Al3Co4Ga (Pmmm), Ge-on-Al substitution (site 2 of 2), 1/12 substitution by DFT (LDA) → electronic density of states near the Fermi level (within about 0.4 eV) 0.604 states/eV per atom
Mn3Rh, thin (111)-oriented layer, ≈8 Å thick, Mn → Fe substitution at the outermost Mn sites by DFT (r2SCAN) (remark: doubtful: the cells may be in different spin or electronic states, so their differences needn't come from the stated change) → electronic density of states near the Fermi level (within about 0.2 eV) 1.250 states/eV per atom
Sr2In (P31m), Ag substituting for In (6-fold site), 1 in 9 by vdW-DF2 (remark: doubtful: it includes the strain energy of another functional's geometry) → substitution energy 0.2 eV
NbPtPd4 (Cmmm) by DFT (r2SCAN) → electronic density of states near the Fermi level (within about 0.4 eV) 0.648 states/eV per atom, G_VRH 79.28 GPa, isotropic Young's modulus in the Voigt–Reuss–Hill (VRH) scheme 210.8 GPa, Poisson's ratio (Hill) 0.329, longitudinal acoustic velocity (polycrystalline average) 4.912 km s⁻¹, polycrystalline transverse sound velocity 2.477 km s⁻¹